## Y<sub>5</sub>W<sub>2</sub>O<sub>12</sub> [#12]
r2SCAN+U results
heat of formation: -3.4 eV per atom

## BiZn2VO6 [Pnma]
r2SCAN+rVV10 results
heat of formation: -1.9 eV per atom

## Sn<sub>4</sub>As<sub>3</sub> [#166]
rev-vdW-DF2 results
total magnetic moment per atom: 0.0 Bohr magnetons per atom

## CaCu<sub>3</sub>O<sub>4</sub> [#223]
Boltzmann equation in r2SCAN+U results
remark: without scattering by spins
lattice thermal conductivity anisotropy κ<sub>max</sub>/κ<sub>min</sub> at 300 K (r2SCAN+U, BTE): 1.00
minimum over directions of the lattice thermal conductivity κ<sub>l</sub> at 300 K from Boltzmann transport using r2SCAN with a Hubbard U correction: 17.40 W/(m·K)
r2SCAN+U direction-averaged lattice thermal conductivity κ<sub>L</sub> at 300 K: 17.4 W/(m·K)